* LaNiBN in P4/nmm, +0.8% isotropic strain within the (110) plane: GGA-PBEsol strain perpendicular to the (110) plane -0.594 %
* potassium bromoplatinite (K₂PtBr₄) in P4/mmm, +0.8% isotropic strain within the (001) plane: GGA-PBE mean atomic volume 36.4 A^3/atom
* ordered GaAs₀.₇₅P₀.₂₅ in Cm, -3% isotropic strain within the (001) plane: DFT-LDA electron band mass 0.14 m_0 [observed: GaAs0.75P0.25 (alloy, F-43m): electron mass 0.15 m_e (5.7e+18 carriers per cm³, 300 K, n-type, reflectivity and Faraday rotation)]
* AgAu₃C₈ in Amm2, constrained to the AgAu₃O₈ lattice: rev-vdW-DF2 density of states within about 0.4 eV of the Fermi energy 0.452 states/eV per atom
* Cs2RbVF7 in P4/mbm: PBE+U net magnetic moment μ 0.09 Bohr magnetons per atom
* HfZr3O8 in Pmmm, at 9 GPa: optB86b-vdW electron band mass 0.80 m_0
* face-centered cubic gold: DFT-LDA density of states within about 0.2 eV of the Fermi energy 0.286 states/eV per atom, mean Fermi speed 13.31 10⁵ m/s
* Ru₂PbSi in P2₁, constrained to the Ru₂GeSi lattice: GGA-PBEsol mean nearest-neighbour (NN) spacing 2.407 angstrom, mean distance d_avg of the 13 nearest atoms from the Pb site 2.757 angstrom
* VSiC₂ in P3m1, constrained to the MoSiC₂ lattice: GGA-PBEsol density of states within about 0.4 eV of the Fermi energy 0.461 states/eV per atom, spin polarisation near the Fermi level 12.13 %, largest local magnetic moment (spin contribution) 0.570 μB
* ZrNbGe₂ in Immm: PW91 density of states within about 0.4 eV of the Fermi energy 0.488 states/eV per atom
* spinel sodium wolframate, +1.6% isotropic strain within the (001) plane: GGA-PBEsol direction-averaged hole mass mh (harmonic mean) 4.149 m_0, strain energy 2.431 meV per atom, average in-plane stress (σxx + σyy)/2 (tensile > 0) 1.705 GPa
* BaMgS₂ in R3̄m: GGA-PBEsol mean atomic volume 24.1 A^3/atom